Simulation summary

compound & symmetry & functional & remark & largest atomic magnetic moment [μB] & spontaneous magnetization [T] & magnetic energy difference ΔE = E$_{other}$ − E$_{FM}$ (lowest-energy other order) [meV per magnetic atom] \\
\hline
TiOF & P42/m & DFT (r2SCAN) & the magnetic order is undecided & 0.67 & 0.34 & 1 \\